Computed values

Formula	Symmetry	Method	Remark	Mixing energy relative to Ca2CuO3 and Ca2CdO3 in the Immm structure [meV per atom]
Ca4CdCuO6 (calcium cadmium copper oxide)	C2/m	PBEsol	doubtful: the cell and its end members may not have kept one structure	11.79